| formula | space group | case | theory | remark | result |
|---|---|---|---|---|---|
| 1T-HfS2 | P-3m1 | ruthenium atom occupying a hafnium lattice site, in the growth that favours it most, with chemical potentials relative to the elements of -1.91 eV for Ru and -5.1 eV for Hf | r2SCAN+rVV10 with HSE06 band edges | not checked against measurements | charge-state +1 formation energy (E_F at the VB maximum) 1.74 eV; charge-state 0 formation energy (E_F at the VB maximum) 2.05 eV; charge-state -1 formation energy (E_F at the VB maximum) 2.74 eV; charge-state -2 formation energy (E_F at the VB maximum) 3.91 eV; energy of defect formation with the Fermi level at the gap centre 1.81 eV |
| amorphous Ga2O3 (a-Ga2O3) | - | Ga atom (neighbours O at 1.92, 1.92, 1.97 and 1.99 Å; nearest metal Ga at 2.95 Å; 1.7 Å from the defect) with the most spin in its sphere at an O vacancy (charge +1; the missing O was bonded to 3 Ga; nearest metals Ga at 1.7 Å, Ga at 1.9 Å, Ga at 2.0 Å, Ga at 3.1 Å and Ga at 3.4 Å) | LAK on r2SCAN geometries | not checked against measurements; a learned potential made the glass; the isotropic part lacks core polarization; this form is never the stable one in HSE06 | ⁶⁹Ga Fermi-contact hyperfine constant 2035 MHz; ⁶⁹Ga hyperfine tensor eigenvalue closest to zero 1981 MHz; principal ⁶⁹Ga HFCC (middle in magnitude) 1983 MHz; largest-magnitude principal value of the ⁶⁹Ga hyperfine tensor 2141 MHz |
| bare W(110) slab | - | F atom (bonded to C, and to W of the surface) of intact adsorbed hexafluoroacetylacetone (enol), coverage 0.88 per nm² | r2SCAN on r2SCAN+rVV10 geometries | - | ground-state partial charge on F from Bader analysis -0.68 e; Bader charge on F in the core-hole state, including the charge of the hole 0.00 e; Bader electron gain ΔN of the adsorbate in response to core ionization (overestimates the transferred charge) 0.43 |
| baddeleyite-type HfO2 | - | titanium–vacancy complex (Ti_Hf–V_O), charge -1, spin 1/2, on the O site with 3 Hf at a mean 2.08 Å, about C1 symmetry, nucleus: O with 2 Hf at 2.02 to 2.03 Å and 1 Ti at 2.06 Å, 2.06 Å from the atom with the most spin | HSE06 hybrid DFT | - | local p-channel spin population (PAW-sphere projection) -0.005 electrons |